rev-vdW-DF2 predicts that WOF3/W(110) has a shortest adsorbate-surface W-W bond length of 2.57 Å, a shortest interfacial F–W bond, adsorbate F to surface W of 2.23 Å, a shortest interfacial O–W bond, adsorbate O to surface W of 1.97 Å, a length of the longest W-F bond within the adsorbed species of 2.02 Å and an intra-adsorbate W–O bond length of 1.86 Å.